Computed values

Crystal; Symmetry; Method; Result
monoclinic Y₄GeAsTe₂; P2/m, #10; r2SCAN+rVV10; theoretical E_g (with SOC) 0.00 eV
tetragonal BiPd₂Sc₅; I4/mcm, #140; r2SCAN; "optical dielectric constant (real part, 633 nm) -1.7; imaginary dielectric function ε_2(633 nm) 11"
tetragonal AuIrBa₂Ge; P4/nmm, #129; r2SCAN; "Ba 5p orbital occupancy per atom 6.0; barycentre of the filled part of the Ba 5p band referenced to the Fermi energy -14.18 eV; Ir 5d orbital occupancy per atom 8.2; barycentre of the filled part of the Ir 5d band referenced to the Fermi energy -3.13 eV; Au 5d orbital occupancy per atom 9.8; barycentre of the filled part of the Au 5d band referenced to the Fermi energy -4.95 eV"
monoclinic MnZr₂Si₂; C2/m, #12; r2SCAN; net magnetic moment μ 0.00 Bohr magnetons per atom